Simulation summary

r2SCAN predicts that Ca2ZrSnO6 in R3 (at 600 K) has a κL,a of 4.1 W/m·K, a lattice thermal conductivity κl in the b direction of 4.1 W/m·K and a lattice thermal conductivity κl in the c direction of 3.7 W/m·K.